Relaxed structures from a DFT study of FeAl (Pm-3m); in tension along [111]

They can include metastable forms, forms that only their symmetry keeps from distorting, and reference structures, such as a clean host or a free molecule. Many lattices were held, and may come from another functional.

The crystal (FeAl), relaxed in r2SCAN with its tensile strain held at 1% and its other strains free:
{"group": "R-3m", "cell": {"a": 4.009, "c": 4.968}, "sites": [["Al", "3b", 0, 0, 0.5], ["Fe", "3a", 0, 0, 0]]}

The crystal (FeAl), relaxed in r2SCAN with its tensile strain held at 2.5% and its other strains free:
{"group": "R-3m", "cell": {"a": 3.998, "c": 5.042}, "sites": [["Al", "3b", 0, 0, 0.5], ["Fe", "3a", 0, 0, 0]]}

The crystal (FeAl), relaxed in r2SCAN with its tensile strain held at 5% and its other strains free:
{"group": "R-3m", "cell": {"a": 3.98, "c": 5.165}, "sites": [["Al", "3b", 0, 0, 0.5], ["Fe", "3a", 0, 0, 0]]}

The crystal (FeAl), relaxed in r2SCAN with its tensile strain held at 7.5% and its other strains free:
{"group": "R-3m", "cell": {"a": 3.962, "c": 5.288}, "sites": [["Al", "3b", 0, 0, 0.5], ["Fe", "3a", 0, 0, 0]]}

The crystal (FeAl), relaxed in r2SCAN with its tensile strain held at 10% and its other strains free:
{"group": "R-3m", "cell": {"a": 3.944, "c": 5.411}, "sites": [["Al", "3b", 0, 0, 0.5], ["Fe", "3a", 0, 0, 0]]}

The crystal (FeAl), relaxed in r2SCAN with its tensile strain held at 12.5% and its other strains free:
{"group": "R-3m", "cell": {"a": 3.925, "c": 5.534}, "sites": [["Al", "3b", 0, 0, 0.5], ["Fe", "3a", 0, 0, 0]]}

The crystal (FeAl), relaxed in r2SCAN with its tensile strain held at 15% and its other strains free:
{"group": "R-3m", "cell": {"a": 3.904, "c": 5.657}, "sites": [["Al", "3b", 0, 0, 0.5], ["Fe", "3a", 0, 0, 0]]}

The crystal (FeAl), relaxed in r2SCAN with its tensile strain held at 17.5% and its other strains free:
{"group": "R-3m", "cell": {"a": 3.884, "c": 5.78}, "sites": [["Al", "3b", 0, 0, 0.5], ["Fe", "3a", 0, 0, 0]]}

The crystal (FeAl), relaxed in r2SCAN with its tensile strain held at 20% and its other strains free:
{"group": "R-3m", "cell": {"a": 3.863, "c": 5.903}, "sites": [["Al", "3b", 0, 0, 0.5], ["Fe", "3a", 0, 0, 0]]}

The crystal (FeAl), relaxed in r2SCAN with its tensile strain held at 22.5% and its other strains free:
{"group": "R-3m", "cell": {"a": 3.844, "c": 6.026}, "sites": [["Al", "3b", 0, 0, 0.5], ["Fe", "3a", 0, 0, 0]]}

The crystal (FeAl), relaxed in r2SCAN with its tensile strain held at 30% and its other strains free:
{"group": "R-3m", "cell": {"a": 3.791, "c": 6.395}, "sites": [["Al", "3b", 0, 0, 0.5], ["Fe", "3a", 0, 0, 0]]}

The crystal (FeAl), relaxed in r2SCAN with its tensile strain held at 32.5% and its other strains free:
{"group": "R-3m", "cell": {"a": 3.772, "c": 6.517}, "sites": [["Al", "3b", 0, 0, 0.5], ["Fe", "3a", 0, 0, 0]]}

The crystal (FeAl), relaxed in r2SCAN with its tensile strain held at 25% and its other strains free:
{"group": "R-3m", "cell": {"a": 3.828, "c": 6.149}, "sites": [["Al", "3b", 0, 0, 0.5], ["Fe", "3a", 0, 0, 0]]}

The crystal (FeAl), relaxed in r2SCAN with its tensile strain held at 27.5% and its other strains free:
{"group": "R-3m", "cell": {"a": 3.81, "c": 6.272}, "sites": [["Al", "3b", 0, 0, 0.5], ["Fe", "3a", 0, 0, 0]]}

The crystal (FeAl), relaxed in PBEsol with its tensile strain held at 1% and its other strains free:
{"group": "R-3m", "cell": {"a": 4.011, "c": 4.971}, "sites": [["Al", "3b", 0, 0, 0.5], ["Fe", "3a", 0, 0, 0]]}

The crystal (FeAl), relaxed in PBEsol with its tensile strain held at 2.5% and its other strains free:
{"group": "R-3m", "cell": {"a": 4.0, "c": 5.045}, "sites": [["Al", "3b", 0, 0, 0.5], ["Fe", "3a", 0, 0, 0]]}

The crystal (FeAl), relaxed in PBEsol with its tensile strain held at 5% and its other strains free:
{"group": "R-3m", "cell": {"a": 3.982, "c": 5.168}, "sites": [["Al", "3b", 0, 0, 0.5], ["Fe", "3a", 0, 0, 0]]}

The crystal (FeAl), relaxed in PBEsol with its tensile strain held at 7.5% and its other strains free:
{"group": "R-3m", "cell": {"a": 3.964, "c": 5.291}, "sites": [["Al", "3b", 0, 0, 0.5], ["Fe", "3a", 0, 0, 0]]}

The crystal (FeAl), relaxed in PBEsol with its tensile strain held at 10% and its other strains free:
{"group": "R-3m", "cell": {"a": 3.946, "c": 5.414}, "sites": [["Al", "3b", 0, 0, 0.5], ["Fe", "3a", 0, 0, 0]]}

The crystal (FeAl), relaxed in PBEsol with its tensile strain held at 12.5% and its other strains free:
{"group": "R-3m", "cell": {"a": 3.927, "c": 5.537}, "sites": [["Al", "3b", 0, 0, 0.5], ["Fe", "3a", 0, 0, 0]]}

The crystal (FeAl), relaxed in PBEsol with its tensile strain held at 15% and its other strains free:
{"group": "R-3m", "cell": {"a": 3.907, "c": 5.66}, "sites": [["Al", "3b", 0, 0, 0.5], ["Fe", "3a", 0, 0, 0]]}

The crystal (FeAl), relaxed in PBEsol with its tensile strain held at 17.5% and its other strains free:
{"group": "R-3m", "cell": {"a": 3.887, "c": 5.783}, "sites": [["Al", "3b", 0, 0, 0.5], ["Fe", "3a", 0, 0, 0]]}

The crystal (FeAl), relaxed in PBEsol with its tensile strain held at 20% and its other strains free:
{"group": "R-3m", "cell": {"a": 3.866, "c": 5.906}, "sites": [["Al", "3b", 0, 0, 0.5], ["Fe", "3a", 0, 0, 0]]}

The crystal (FeAl), relaxed in PBEsol with its tensile strain held at 22.5% and its other strains free:
{"group": "R-3m", "cell": {"a": 3.846, "c": 6.029}, "sites": [["Al", "3b", 0, 0, 0.5], ["Fe", "3a", 0, 0, 0]]}

The crystal (FeAl), relaxed in PBEsol with its tensile strain held at 27.5% and its other strains free:
{"group": "R-3m", "cell": {"a": 3.806, "c": 6.275}, "sites": [["Al", "3b", 0, 0, 0.5], ["Fe", "3a", 0, 0, 0]]}

The crystal (FeAl), relaxed in PBEsol with its tensile strain held at 30% and its other strains free:
{"group": "R-3m", "cell": {"a": 3.788, "c": 6.398}, "sites": [["Al", "3b", 0, 0, 0.5], ["Fe", "3a", 0, 0, 0]]}

The crystal (FeAl), relaxed in PBEsol with its tensile strain held at 25% and its other strains free:
{"group": "R-3m", "cell": {"a": 3.827, "c": 6.152}, "sites": [["Al", "3b", 0, 0, 0.5], ["Fe", "3a", 0, 0, 0]]}

The crystal (FeAl), relaxed in RPBE with its tensile strain held at 1% and its other strains free:
{"group": "R-3m", "cell": {"a": 4.08, "c": 5.056}, "sites": [["Al", "3b", 0, 0, 0.5], ["Fe", "3a", 0, 0, 0]]}

The crystal (FeAl), relaxed in RPBE with its tensile strain held at 2.5% and its other strains free:
{"group": "R-3m", "cell": {"a": 4.069, "c": 5.131}, "sites": [["Al", "3b", 0, 0, 0.5], ["Fe", "3a", 0, 0, 0]]}

The crystal (FeAl), relaxed in RPBE with its tensile strain held at 5% and its other strains free:
{"group": "R-3m", "cell": {"a": 4.051, "c": 5.256}, "sites": [["Al", "3b", 0, 0, 0.5], ["Fe", "3a", 0, 0, 0]]}

The crystal (FeAl), relaxed in RPBE with its tensile strain held at 7.5% and its other strains free:
{"group": "R-3m", "cell": {"a": 4.033, "c": 5.381}, "sites": [["Al", "3b", 0, 0, 0.5], ["Fe", "3a", 0, 0, 0]]}

The crystal (FeAl), relaxed in RPBE with its tensile strain held at 10% and its other strains free:
{"group": "R-3m", "cell": {"a": 4.015, "c": 5.506}, "sites": [["Al", "3b", 0, 0, 0.5], ["Fe", "3a", 0, 0, 0]]}

The crystal (FeAl), relaxed in RPBE with its tensile strain held at 12.5% and its other strains free:
{"group": "R-3m", "cell": {"a": 3.996, "c": 5.631}, "sites": [["Al", "3b", 0, 0, 0.5], ["Fe", "3a", 0, 0, 0]]}

The crystal (FeAl), relaxed in RPBE with its tensile strain held at 15% and its other strains free:
{"group": "R-3m", "cell": {"a": 3.976, "c": 5.757}, "sites": [["Al", "3b", 0, 0, 0.5], ["Fe", "3a", 0, 0, 0]]}

The crystal (FeAl), relaxed in RPBE with its tensile strain held at 17.5% and its other strains free:
{"group": "R-3m", "cell": {"a": 3.955, "c": 5.882}, "sites": [["Al", "3b", 0, 0, 0.5], ["Fe", "3a", 0, 0, 0]]}

The crystal (FeAl), relaxed in RPBE with its tensile strain held at 20% and its other strains free:
{"group": "R-3m", "cell": {"a": 3.934, "c": 6.007}, "sites": [["Al", "3b", 0, 0, 0.5], ["Fe", "3a", 0, 0, 0]]}

The crystal (FeAl), relaxed in RPBE with its tensile strain held at 22.5% and its other strains free:
{"group": "R-3m", "cell": {"a": 3.915, "c": 6.132}, "sites": [["Al", "3b", 0, 0, 0.5], ["Fe", "3a", 0, 0, 0]]}

The crystal (FeAl), relaxed in RPBE with its tensile strain held at 27.5% and its other strains free:
{"group": "R-3m", "cell": {"a": 3.877, "c": 6.382}, "sites": [["Al", "3b", 0, 0, 0.5], ["Fe", "3a", 0, 0, 0]]}

The crystal (FeAl), relaxed in RPBE with its tensile strain held at 30% and its other strains free:
{"group": "R-3m", "cell": {"a": 3.859, "c": 6.507}, "sites": [["Al", "3b", 0, 0, 0.5], ["Fe", "3a", 0, 0, 0]]}

The crystal (FeAl), relaxed in RPBE with its tensile strain held at 32.5% and its other strains free:
{"group": "R-3m", "cell": {"a": 3.839, "c": 6.633}, "sites": [["Al", "3b", 0, 0, 0.5], ["Fe", "3a", 0, 0, 0]]}

The crystal (FeAl), relaxed in RPBE with its tensile strain held at 25% and its other strains free:
{"group": "R-3m", "cell": {"a": 3.897, "c": 6.257}, "sites": [["Al", "3b", 0, 0, 0.5], ["Fe", "3a", 0, 0, 0]]}
